| crystal | symmetry | method | E_f [eV atom⁻¹] |
|---|---|---|---|
| Ru2YGeC | Cmcm, No. 63 | DFT (r2SCAN) | -0.56 |
| Ti5H6 | Immm, No. 71 | DFT (r2SCAN) | -0.44 |
| Mo2ZrScC3 | Cm, No. 8 | DFT (r2SCAN) | -0.51 |
| Rb2ZrBr8 | C2/m | r2SCAN+rVV10 | -1.43 |
| GaNiHf | P-62c, No. 190 | DFT (r2SCAN) | -0.67 |
| YSc3Mg12 | P4/mmm | DFT (r2SCAN) | -0.04 |
| KRb2AsBr6 | Fm-3m, No. 225 | r2SCAN+rVV10 | -1.35 |
| Na2MnP5O15 | P21/m | r2SCAN+U | -2.42 |
| BaCd2Si3O9 | P-1 | DFT (r2SCAN) | -2.66 |
| ordered Rb1.5Li1.5As | R-3m, No. 166 | r2SCAN+rVV10 | -0.61 |
| TlK2RbCl4 | P2/m, No. 10 | r2SCAN+rVV10 | -2.01 |
| AlGa2Ni4Zr | R-3m, No. 166 | DFT (r2SCAN) | -0.50 |
| Bi3CeNa3Se8 | R-3m, No. 166 | r2SCAN+rVV10 | -1.03 |
| BiNa2Cs | Pmmn, No. 59 | r2SCAN+rVV10 | -0.51 |
| Ir2RhTi | P4/mmm, No. 123 | DFT (r2SCAN) | -0.75 |
| Zn5Au2Sr | Immm, No. 71 | DFT (r2SCAN) | -0.34 |